intermetallic HfNb₂Ir₉ (P3̄m1) was studied in OFR2, where its DOS within ~0.4 eV of EF equals 0.479 states/eV per atom and its mixing energy relative to NbIr₃ and HfIr₃ in the Pm3̄m structure equals -14.58 meV per atom. The (101̄1) facet of intermetallic CaSn₂Bi₂ (R3̄m) (slab thickness = 7.7 Å) was studied in r2SCAN (remark: doubtful), where its DOS within ~0.2 eV of EF equals 0.434 states/eV per atom. The (100) facet of As2 Ga3 In2 Sb3 (Imm2) (slab thickness = 6.5 Å) was studied in HSE06 (remark: doubtful: it includes the strain energy of another functional's geometry), where its surface energy γ equals 0.54 J/m^2. Within r2SCAN, Mg5GaSn (P4/mmm) is found to have a unit cell dimension a of 4.634 angstrom and a unit cell dimension c of 7.181 angstrom. Within DD-RSH-CAM, AgZnGaTe₃ (silver zinc gallium telluride) (P1) is found to have a theoretical energy gap of 1.09 eV. Within r2SCAN, neutral titanium on the silver site (TiAg) (4-fold site) in Ti₃Ag₃S₈ (titanium silver sulfide) (R3̄m) (28-site supercell) is found to have a DOS within ~0.4 eV of EF of 0.446 states/eV per atom. Neutral tin on the hafnium site (SnHf) (site 1 of 2) in Hf2 S3 Se5 Sn2 (P3m1) (pure-element reservoirs, 36-atom supercell) was studied in r²SCAN+D3(BJ), where its E_form equals 4.13 eV. Ag substituting for Ni in Ni4CuIn (F-43m) (1 in 16) was studied in PBEsol (remark: not the ground state; doubtful), where its DOS within ~0.4 eV of EF equals 0.993 states/eV per atom.